Calculations on a neutral vacancy on the Cd sublattice (next to 4 S) in Cd<sub>4</sub>S<sub>3</sub>Se (Pmm2, no. 25) (32-atom supercell, referenced to the pure elements) with DFT (PBE) yield a formation energy of 4.0 eV.
Calculations on a neutral vacancy on the Cs sublattice in CsKTeCl<sub>6</sub> (F-43m, no. 216) (36-atom supercell, referenced to the pure elements) with MACE-MPA-0 (machine-learned potential) yield a formation energy of 3.9 eV.
Calculations on a neutral vacancy on the K sublattice in KAuF<sub>4</sub> (I4/mcm, no. 140) (24-atom supercell, referenced to the pure elements) with SevenNet-l3i5 (machine-learned potential) yield a formation energy of 5.7 eV.
With DFT-LDA, we obtain for a neutral vacancy on the O sublattice (3-fold site) in Sr<sub>2</sub>HfSnO<sub>6</sub> (C2/m, no. 12) (30-atom supercell, referenced to the pure elements) a formation energy of 5.2 eV.